DFT results

wurtzite MgTe (P63mc), +1.8% shear strain between [1-100] and [11-20] by r2SCAN+rVV10 -> calculated lowest direct bandgap 3.107 eV [experiment: unstrained MgTe (β, wurtzite, P63mc): band gap 3.49 eV (direct)]